Simulation summary

At the PBE level, In4AlP5 in Imm2 (-2.4% biaxial strain in the (100) plane, other dimensions held) shows a CBM effective mass of 0.10 m₀. According to PBE, Zr2FeSe2S2 in No. 8 (under biaxial strain of +1% in the (001) plane) has a maximum first-shell bond length around iron of 2.489 Å and a strain component in the direction normal to (001) of -0.714 %.